Simulation summary

[r2SCAN+rVV10] pyridine adsorbed on bare α-Al2O3(0001), not dissociated, surface concentration 0.73E14 cm-2: shortest N_ads–Al_surf bond distance = 1.95 Å
[rev-vdW-DF2] N(CH3)2 on the Al-terminated (110) surface of Al3Ti: smallest bond length between N of the adsorbate and Al of the surface = 2.01 Å, d_C–H of the adsorbed species = 1.10 Å, d_C–N of the adsorbed species = 1.48 Å
[rev-vdW-DF2] CH3C(CH2)N on the Al-terminated (110) surface of Al3Ta: smallest bond length between N of the adsorbate and Al of the surface = 1.88 Å, smallest bond length between N of the adsorbate and Ta of the surface = 2.43 Å, longest C–H bond in the adsorbed species = 1.11 Å, length of the longest C-C bond within the adsorbed species = 1.50 Å, d_C–N of the adsorbed species = 1.42 Å
[rev-vdW-DF2] N(CH3)2* on Al/Ni-terminated NiAl(110) precovered with 7.5 Cl*/nm², lateral cell area: 0.94 nm²: smallest bond length between N of the adsorbate and Al of the surface = 2.03 Å, longest C–H bond in the adsorbed species = 1.12 Å, d_C–N of the adsorbed species = 1.48 Å
[rev-vdW-DF2] CH3CH(CH3)N adsorbed on Al-terminated θ-CuAl2(001): smallest bond length between N of the adsorbate and Al of the surface = 1.94 Å, C-C bond length of the adsorbed species = 1.53 Å, d_C–N of the adsorbed species = 1.49 Å
[rev-vdW-DF2] CH3NH on the Al-terminated (100) surface of RuAl: smallest bond length between N of the adsorbate and Al of the surface = 2.05 Å, d_C–H of the adsorbed species = 1.10 Å, d_C–N of the adsorbed species = 1.48 Å, d_N–H of the adsorbed species = 1.03 Å